First-principles data

Calculations on Li at the W position in WSi2 (tungsten disilicide) (I4/mmm) (element-rich limits at μi = μi(pure element) or where a vacancy formation energy reaches zero, other compounds neglected) with r²SCAN (remark: not checked against measurements; may not be converged with the cell's size) yield an E_sol(Li), W-rich, μ_Li = E_bulk(Li) of 2.34 eV and an E_sol(Li), Si-rich, μ_Li = E_bulk(Li) of 1.41 eV.
Calculations on interstitially incorporated Al in H-containing amorphous SiOCN (11% H) (charge state +3, EF at midgap, averaged over the lowest-energy site of each cell) with DD-PBE0 on r2SCAN geometries (remark: not checked against measurements; the glass is a bond-switching model; the glass settled further in some cells) yield an E_sol vs. isolated Al atom of 0.09 eV.
With HSE06 on r2SCAN geometries, we obtain for an isolated Mo atom dissolved interstitially in a-C:H (H atomic fraction 36%) (charge state q = 0, lowest-energy site per supercell, averaged over supercells) (remark: not checked against measurements; the glass is a bond-switching model; an electronic state is unsure) an E_sol vs. isolated Mo atom of -2.94 eV.
With PBEsol on r2SCAN geometries, we obtain for an additional ruthenium atom in the amorphous Nb2O5 matrix (charge state q = 0, lowest-energy site per supercell, averaged over supercells) (remark: not checked against measurements; a learned potential made the glass; the glass settled further in some cells; this method may prefer other sites) an incorporation energy with respect to bulk Ru of 1.93 eV and an E_sol vs. isolated Ru atom of -5.83 eV.
With r²SCAN, we obtain for an additional molybdenum atom in the amorphous Ga2O3 matrix (charge state +5, EF at midgap, averaged over the lowest-energy site of each cell) (remark: not checked against measurements; a learned potential made the glass) an incorporation energy with respect to bulk Mo of -1.42 eV and an E_sol vs. isolated Mo atom of -7.03 eV.
With PBEsol on r2SCAN geometries, we obtain for Ru at the N position in Ti2N (dititanium nitride) (P4_2/mnm) (remark: not checked against measurements) an E_sol(Ru) vs. bulk Ru and N2 of 7.57 eV.
Calculations on an additional iridium atom in the amorphous W39Si23N38 matrix (relaxed from the largest voids, site-averaged) with RPBE on r2SCAN geometries (remark: not checked against measurements; a learned potential made the glass; the glass settled further at some sites) yield an incorporation energy with respect to bulk Ir of 0.46 eV.
With r²SCAN, we obtain for interstitially incorporated Ga in H-containing amorphous SiBCN (8% H) (charge state +3, EF at midgap, averaged over the lowest-energy site of each cell) (remark: not checked against measurements; the glass is a bond-switching model; the guest binds to a flaw of the glass in some cells; the glass settled further in some cells) an incorporation energy with respect to bulk Ga of 2.65 eV and an E_sol vs. isolated Ga atom of -0.19 eV.
Calculations on an additional Ga atom in organosilicate glass (SiCOH) containing one CH3 group for every three Si (charge state +2, EF at midgap, averaged over the lowest-energy site of each cell) with r²SCAN (remark: not checked against measurements; the glass is a bond-switching model) yield an incorporation energy with respect to bulk Ga of 4.66 eV and an E_sol vs. isolated Ga atom of 1.82 eV.
Calculations on one HCl molecule in a-BN (sp²) (lowest-energy site in one cell, centered 3.25 Å from the nearest atom of the pristine glass, shortest contact H–N 2.16 Å) with r2SCAN on r2SCAN+rVV10 geometries (remark: not checked against measurements; the glass is a bond-switching model; for the intact gas, which may also react with the glass) yield a gas insertion energy E_ins (w.r.t. the free gas, negative for binding) of -0.33 eV.
Calculations on interstitial P in TiSi2 (Fddd) (most stable site, P taken from P2 gas) with PBEsol on rescaled r2SCAN geometries (remark: not checked against measurements; a lower, broken-up form of the interstitial isn't counted) yield a heat of solution without zero-point correction of 1.10 eV and a dissolution energy with r2SCAN zero-point correction of 1.13 eV.
Calculations on an extra Ba atom in organosilicate glass (SiCOH) with CH2 as a quarter of its bridges (charge 0, mean over cells' lowest sites) with r²SCAN (remark: not checked against measurements; the glass is a bond-switching model) yield an incorporation energy with respect to bulk Ba of -0.31 eV and an E_sol vs. isolated Ba atom of -2.33 eV.
With r²SCAN, we obtain for chlorine trapped by the silicon vacancy in NiSi (nickel monosilicide) (Pnma) (Cl coordination: 6 Ni, incl. E_f(V_Si) vs. elemental Si, Cl source: Cl2 gas) (remark: not checked against measurements) a heat of solution without zero-point correction of 2.42 eV and a dissolution energy including zero-point vibrational energy of 2.44 eV.
With r2SCAN+rVV10, we obtain for one H2 molecule in HfSiO4 (amorphous) (lowest-energy site in one cell, centered 3.12 Å from the nearest atom of the pristine glass, shortest contact H–O 2.76 Å) (remark: not checked against measurements; a learned potential made the glass) a gas insertion energy E_ins (w.r.t. the free gas, negative for binding) of -0.16 eV and an E_sol(with ZPE) − E_sol(without ZPE) of 0.05 eV.
Calculations on Ag at the Al position in TiAlN2 (I4_1/amd) (chemically ordered alloy) with PBEsol on r2SCAN geometries (remark: not checked against measurements) yield a heat of solution of silver (references: bulk Ag and bulk Al) of 5.39 eV.
With r2SCAN+rVV10, we obtain for one NH3 molecule in organosilicate glass (SiCOH) with CH3/Si = 2/3 (Si27C18O45H54 model) (guest in the most stable position of one cell, its centre 2.11 Å from the nearest atom of the empty glass, nearest guest–host pair H–H at 2.22 Å) (remark: not checked against measurements; the glass is a bond-switching model) a gas insertion energy E_ins (w.r.t. the free gas, negative for binding) of -0.39 eV and an E_sol(with ZPE) − E_sol(without ZPE) of 0.06 eV.
Calculations on one Kr atom in amorphous SiO2 with one OH group to six Si (modelled as Si36O75H6) (at one cell's lowest site, centred 3.53 Å from the nearest atom of the undisturbed glass, closest contact Kr to O 3.55 Å) with r2SCAN+rVV10 (remark: not checked against measurements; the glass is a bond-switching model) yield a gas insertion energy E_ins (w.r.t. the free gas, negative for binding) of -0.34 eV and an E_sol(with ZPE) − E_sol(without ZPE) of 0.01 eV.
Calculations on W at the Ru position in RuAl (ruthenium aluminide) (Pm-3m) with optB86b-vdW on r2SCAN geometries (remark: not checked against measurements) yield a heat of solution of tungsten (references: bulk W and bulk Ru) of 1.40 eV.
Calculations on an extra Sr atom in organosilicate glass (SiCOH) with CH2 as a quarter of its bridges (charge 0, mean over cells' lowest sites) with PBEsol on r2SCAN geometries (remark: not checked against measurements; the glass is a bond-switching model) yield an incorporation energy with respect to bulk Sr of 0.05 eV and an E_sol vs. isolated Sr atom of -1.76 eV.
With r2SCAN on r2SCAN+rVV10 geometries, we obtain for one NH3 molecule in a-SiCN:H with 39 at.% H (modeled as Si36N22C28H54) (lowest-energy site in one cell, centered 2 Å from the nearest atom of the pristine glass, shortest contact N–H 1.91 Å) (remark: not checked against measurements; the glass is a bond-switching model) a gas insertion energy E_ins (w.r.t. the free gas, negative for binding) of -0.35 eV.
Calculations on an extra Sb atom in amorphous Al2O3 (charge +1, Fermi level at mid-gap, mean over cells' lowest sites) with r²SCAN (remark: not checked against measurements; a learned potential made the glass) yield an incorporation energy with respect to bulk Sb of 2.83 eV and an E_sol vs. isolated Sb atom of 0.29 eV.
With PBEsol on r2SCAN geometries, we obtain for an additional molybdenum atom in the amorphous W39Si23N38 matrix (relaxed from the largest voids, site-averaged) (remark: not checked against measurements; a learned potential made the glass; the glass settled further at some sites) an incorporation energy with respect to bulk Mo of -0.22 eV.
With r²SCAN, we obtain for Ag at the Ti position in Ti5Si3 (pentatitanium trisilicide) (P6_3/mcm) (energetically preferred inequivalent site, rich-limit μ set by the bulk elements or by vacancies forming spontaneously, secondary compounds excluded) (remark: not checked against measurements) an E_sol(Ag), Ti-rich, μ_Ag = E_bulk(Ag) of 2.04 eV and an E_sol(Ag), Si-rich, μ_Ag = E_bulk(Ag) of 0.74 eV.
With r²SCAN, we obtain for O in an interstitial position in CuAl2 (copper dialuminide) (I4/mcm) (energetically favored site, oxygen surrounded by 4 Al, supplied by H2O decomposition giving off H2) (remark: not checked against measurements) a heat of solution without zero-point correction of -1.54 eV and a dissolution energy including zero-point vibrational energy of -1.77 eV.